{"formula": "an O vacancy near the interface of amorphous ZrO2 on amorphous Al2O3", "case": "0.1 Å into the amorphous Al2O3 from interface 1, at a site bonded to 1 Al + 2 Zr", "xc": "HISS", "remark": "one site in one model; shallow levels aren't counted; the defect moves or rebonds away from this site; a lower structure may be missing", "stable charge with the Fermi level at the VBM of amorphous ZrO2 [e]": 2, "stable charge with the Fermi level at the CBM of amorphous ZrO2 [e]": -2}